DFT results

Calculations on WPtNi in Imm2 (+3.6% shear strain between [001] and [100]) with GGA-PBEsol yield an average nearest-neighbor distance ⟨dNN⟩ of 2.614 Å, a shortest Pt nearest-neighbour distance of 2.618 Å and a maximum distance from Pt to its first-shell neighbors of 2.715 Å.